First-principles data

Q: What does MS-PBEl give for Cs_{Ba} (next to 12 Ag and 6 Au) in Ba₂Au₅Ag₅ (Pmmm) (1 in 4) (remark: doubtful: it includes the strain energy of another functional's geometry)?
A: The substitutional energy is 2.05 eV.

Q: What does N12 give for LiLuS2 (I41/amd)?
A: The hole effective mass m_h* harmonically averaged over directions is 0.584 m0.

Task: estimate the HSE result for Zr₅In(010) surface (Cmmm) (13.6 Å film) (remark: doubtful: it includes the strain energy of another functional's geometry).
Answer: surface energy per unit area 1.83 J/m^2

Q: What does HSEsol give for Sr2CaMg3 (P4/mmm)?
A: The calculated energy gap is 0.00 eV.

Q: What does PET-OMat-S (machine-learned potential) give for Cr_{Pt} (site 2 of 2) in HfSnPt₂Se₈ (P2/m) (1 in 4) (remark: doubtful: it includes the strain energy of another functional's geometry)?
A: The substitutional energy is -0.36 eV.

Q: What does r²SCAN+D4 give for N substituting for O (site 3 of 3) in Ca3ZnO4 (Pmn21) (1 in 16)?
A: The net spin magnetization integrated over the cell is 1 μB and the largest atomic spin magnetic moment is 0.693 μB.

Q: What does GGA-PBEsol give for Ni₆In₂C (Fm3̄m)?
A: The compression modulus is 186 GPa.

Q: What does r²SCAN+SOC give for neutral Nb_{V} in Nb₃WVC₅ (R3m) (40-atom cell)?
A: The electronic density of states near the Fermi level (within about 0.4 eV) is 0.403 states/eV per atom.

Task: estimate the r²SCAN result for Cd_{Sn} (site 3 of 3) in Sr₂MgPt₂Sn₃ (Cm) (1 in 12).
Answer: unit-cell parameter a 11.50 angstrom, cell length b 4.453 angstrom, lattice parameter c 7.694 angstrom, doped-site bond distance d_avg, averaged over the 3 nearest neighbours 2.893 angstrom and change in average atomic volume 0.122 %

Task: estimate the TPSS result for neutral V_{La} in RbLaS₂ (R3̄m) (28-atom cell).
Answer: net spin magnetization integrated over the cell 3 μB and largest atomic spin magnetic moment 0.253 μB

Q: What does r²SCAN give for a neutral Sn vacancy (site 1 of 4) in MgLa2Sn9 (P4/mmm) (24-atom cell) (remark: doubtful)?
A: The electronic density of states near the Fermi level (within about 0.4 eV) is 0.532 states/eV per atom.

Task: estimate the r²SCAN result for the (010) surface of Ba2RuO2Se2 (C2/m) (6.0 Å film) (remark: doubtful).
Answer: work function φ 3.04 eV

Task: estimate the HSE result for the (010) surface of Ca3Al2Ge4 (C2/m) (6.1 Å film).
Answer: calculated energy gap 0.00 eV

Q: What does r²SCAN give for the (101) surface of IrO₂ (iridium dioxide) (P4₂/mnm) (7.7 Å film)?
A: The work function φ is 5.28 eV.

Q: What does HSE give for the (10-11) surface of Pt2Te (P63/mmc) (12.6 Å film)?
A: The calculated energy gap is 0.00 eV.

Task: estimate the GGA-PBEsol result for the (10-10) surface of BaMnP2Se8 (P-3) (10.5 Å film).
Answer: surface energy per unit area 0.13 J/m^2